formula & space group & system & method & remark & result \\
\hline
In$_2$Al$_6$As$_3$Sb$_5$ & R3m & - & r2SCAN & - & unit cell dimension a 4.306 Å; c-axis length 84.57 Å \\
2H-barium nickel trioxide & - & Cs atom occupying a Ba lattice site, 1 in every 6 substituted & r2SCAN & - & unit cell dimension a 5.716 Å; c-axis length 4.794 Å; ⟨d⟩ from the doped site to its 12 NNs 3.017 Å; volume change per atom 2.688 % \\
RbKAuSb & Amm2 & Sn substituting for Sb (10-fold site), 1 in 8 & r2SCAN & - & unit cell dimension a 6.852 Å; unit-cell edge length b 10.76 Å; c-axis length 7.902 Å; ⟨d⟩ from the doped site to its 2 NNs 2.654 Å; volume change per atom 0.797 % \\
Ba$_6$Pt$_2$PdAu intermetallic & R3 & - & r2SCAN & - & unit cell dimension a 7.908 Å; c-axis length 22.43 Å \\
Sc2PtPdGa4 & - & (010) film, about 8 Å thick (on the ordered crystal's own axes) & PBEsol & - & unit cell dimension a 6.432 Å; unit-cell edge length b 9.732 Å; mean NN distance 2.592 Å; out-of-plane distance between the outermost atoms 6.500 Å \\
barium oxide (BaO) & P4$_2$/mnm & lanthanum-for-barium substitution (La$_{\mathrm{Ba}}$), substitution level 1/16 & r2SCAN & - & unit cell dimension a 7.076 Å; c-axis length 4.322 Å; ⟨d⟩ from the doped site to its 4 NNs 2.308 Å; volume change per atom -0.090 % \\
manganese silicide (Mn$_3$Si) & P4/mmm & - & PBEsol & - & unit cell dimension a 3.941 Å; c-axis length 2.743 Å \\
Ba$_2$PtCu intermetallic & R3m & rubidium-for-barium substitution (Rb$_{\mathrm{Ba}}$) (site 1 of 2), substitution level 1/14 & r2SCAN & - & unit cell dimension a 4.490 Å; c-axis length 25.51 Å; ⟨d⟩ from the doped site to its 6 NNs 3.515 Å; volume change per atom 0.478 % \\
CoPd$_6$Zn intermetallic & P4/mmm & - & r2SCAN & - & unit cell dimension a 3.838 Å; c-axis length 7.795 Å \\
PtCu$_2$Al intermetallic & F$\bar{4}$3m & - & r2SCAN & - & unit cell dimension a 5.936 Å; density 11.09 g cm⁻³; mean NN distance 2.570 Å; minimum atomic pair distance r$_{min}$ 2.570 Å \\
yttrium copper silicide (YCuSi) & P6$_3$/mmc & aluminum-for-silicon substitution (Al$_{\mathrm{Si}}$), substitution level 1/8 & r2SCAN & - & unit cell dimension a 4.134 Å; c-axis length 7.600 Å; ⟨d⟩ from the doped site to its 3 NNs 2.426 Å; volume change per atom 0.688 % \\
Sn$_2$SSe$_3$ & R$\bar{3}$m & - & HSE06+D3 & - & unit cell dimension a 7.540 Å; c-axis length 19.31 Å; density 5.306 g cm⁻³; mean NN distance 2.643 Å; avg. interlayer spacing 6.438 Å \\
Fe$_3$Co$_2$Pt$_4$ intermetallic & C2/m & - & PBEsol & - & unit cell dimension a 8.326 Å; unit-cell edge length b 3.757 Å; c-axis length 7.890 Å; density 15.11 g cm⁻³; mean NN distance 2.589 Å; lattice angle β of the conventional cell 108.3 ° \\
LaFeIn5 & P4/mmm & Mg substituting for In (12-fold site), 1 in 20 & r2SCAN & not the ground state & unit cell dimension a 4.711 Å; c-axis length 7.678 Å; ⟨d⟩ from the doped site to its 12 NNs 3.311 Å; volume change per atom -0.264 % \\
magnesium lead tin sulfide (Mg$_2$Pb$_2$SnS$_5$) & R3m & phosphorus-for-sulfur substitution (P$_{\mathrm{S}}$) (site 1 of 5), substitution level 1/15 & r2SCAN & - & unit cell dimension a 3.948 Å; c-axis length 50.02 Å; ⟨d⟩ from the doped site to its 6 NNs 2.755 Å; volume change per atom -0.514 % \\
B$_3$P$_2$Sb & P3m1 & - & r2SCAN & - & unit cell dimension a 3.387 Å; c-axis length 16.61 Å \\